According to hybrid DFT (HSE06), AgCNS in C2/c (shear strain of +2.25% between the [100] and [010] directions) has a calculated lowest direct bandgap of 3.821 eV.
At the hybrid DFT (HSE06) level, Li4CuBr5 in R3m (-1% uniaxial strain along [11-20]) shows a unit-cell edge length c of 50.59 Å, a density ρ of 3.310 g cm⁻³, a mean NN distance of 2.513 Å, a d_min(Cu–first shell) of 2.488 Å, a longest Cu bond length in the first coordination shell of 2.501 Å and an avg. transverse strain ε_T of 0.324 %.